{"formula": "thermal ALD of Ir on Ir(111) from Ir(CH2CHCHCH2)Cp, then chd", "case": "doses: 10 Pa for 2 s then 100 Pa for 10 s, with 5 s purges, chd: 1,3-cyclohexadiene", "xc": "a mean-field microkinetic model on r²SCAN+rVV10//rev-vdW-DF2 (worse than guessing on published processes)", "remark": "this model missed its lab check; the model has no sink for the precursor's carbon, so any that stays limits growth; no growth of Ir; that may be false, as this functional puts deposition too far uphill", "net growth per cycle of iridium at a deposition temperature of 100 °C [atoms/nm²]": 0.00}